DFT results

PBEsol predicts that a neutral vacant Cr site (Va$_{Cr}$) in Mo$_2$CrPtN in P4/mmm (30-atom simulation cell, with respect to the elemental phases) has a defect formation energy of 1.11 eV. LDA gives PdPt3Ni4Ge2Ti2 in I4mm (remark: doubtful: the average over energy may be far from the value at the Fermi level itself, and can even change the other way) an electronic density of states near the Fermi level (within about 0.4 eV) of 0.476 states/eV per atom.